Simulation summary

LiFe3Pd4Al8 (R-3m), double counting: fixed, bands: pbesol, kelvin: 600
functional: PBEsol+DMFT at 600 K with a fixed double counting
DMFT magnetic-ion character of the band-edge states (lesser of the two edge values, 0 if there is no gap or a broad band defines it): 0.00 %

Ti7Ru10Si3 (R-3m, rhombohedral), NSP calculation
functional: DFT-r2SCAN
formation enthalpy: -0.90 eV atom⁻¹